Compound; System; Theory; Remark; Result
Sn-alloyed polar Pca2₁ HfO₂ with Sn on 6.25% of cation sites; (001) film, -2% biaxial strain, Hf₃₀Sn₂O₆₄ SQS cell, single domain, axis 1 = long axis, axis 3 ∥ P (fluorite reference); r2SCAN+rVV10; not checked against measurements; "e33 piezoelectric coefficient -0.91 C/m²; e31 piezoelectric coefficient -1.07 C/m²; e32 piezoelectric coefficient -1.49 C/m²; e15 piezoelectric coefficient -0.09 C/m²; e24 piezoelectric coefficient 0.71 C/m²"
wz-AlN:Zn,Sn with 25% Zn and 25% Sn as percentages of all cation sites; unstressed single-domain crystal, disorder represented by a single Al₂₄Zn₁₂Sn₁₂N₄₈ quasirandom cell; LDA; not checked against measurements; "e33 piezoelectric coefficient 1.41 C/m²; e31 piezoelectric coefficient -0.62 C/m²; e15 piezoelectric coefficient -0.43 C/m²; effective thin-film piezoelectric coefficient e31,f -1.08 C/m²"
Pca2_1 Hf₀.₅Zr₀.₅O₂:(Y,Gd) with 6.25% Y and 6.25% Gd on the cation sublattice and 3.12% charge-compensating V_O on the O sublattice; at zero stress, single quasirandom Hf₁₄Zr₁₄Y₂Gd₂O₆₂ supercell without domain walls, tensor axes: 1 long axis, 3 along P (P = 0 in fluorite); HSE06; not checked against measurements; "e33 piezoelectric coefficient -0.57 C/m²; e31 piezoelectric coefficient -0.46 C/m²; e32 piezoelectric coefficient -1.07 C/m²; e15 piezoelectric coefficient 0.09 C/m²; e24 piezoelectric coefficient 0.63 C/m²"
wurtzite AlN with Yb on 4.17% of the cation sites; stress-free, one quasi-random Al46Yb2N48 cell, single domain; r2SCAN; not checked against measurements; "e33 piezoelectric coefficient 1.54 C/m²; e31 piezoelectric coefficient -0.60 C/m²; e15 piezoelectric coefficient -0.31 C/m²; effective thin-film piezoelectric coefficient e31,f -1.07 C/m²"
polar Pca2₁ orthorhombic ZrO₂; ε_biax = -1%, (101) film, monodomain, axes: 1 long, 3 along P (P = 0 in fluorite); r2SCAN; not checked against measurements; "e33 piezoelectric coefficient -1.62 C/m²; e31 piezoelectric coefficient -1.79 C/m²; e32 piezoelectric coefficient -2.08 C/m²; e15 piezoelectric coefficient -0.29 C/m²; e24 piezoelectric coefficient 0.72 C/m²"
Pca2₁ Hf₀.₅Zr₀.₅O₂ with 6.25% Y on cation sites, compensated by vacancies on 1.56% of O sites; (111) film, -1% biaxial strain, Hf₁₅Zr₁₅Y₂O₆₃ SQS cell, single domain, axis 1 = long axis, axis 3 ∥ P (fluorite reference); r2SCAN+rVV10; not checked against measurements; "e33 piezoelectric coefficient -1.53 C/m²; e31 piezoelectric coefficient -1.04 C/m²; e32 piezoelectric coefficient -1.57 C/m²; e15 piezoelectric coefficient -0.13 C/m²; e24 piezoelectric coefficient 0.68 C/m²"
wurtzite Al0.67Sc0.33N with Ga on 33.3% of the cation sites; stress-free, one quasi-random Sc16Al16Ga16N48 cell, single domain; HSE06; not checked against measurements; "e33 piezoelectric coefficient 2.03 C/m²; e31 piezoelectric coefficient -0.62 C/m²; e15 piezoelectric coefficient -0.25 C/m²; effective thin-film piezoelectric coefficient e31,f -1.76 C/m²"
La,W-codoped polar orthorhombic HfO₂ (Pca2₁) with 12.5% La and 6.25% W on the cation sites; at zero stress, single quasirandom Hf₂₆La₄W₂O₆₄ supercell without domain walls, tensor axes: 1 long axis, 3 along P (P = 0 in fluorite); LDA; not checked against measurements; "e33 piezoelectric coefficient -1.80 C/m²; e31 piezoelectric coefficient -1.65 C/m²; e32 piezoelectric coefficient -1.23 C/m²; e15 piezoelectric coefficient -0.12 C/m²; e24 piezoelectric coefficient 0.71 C/m²"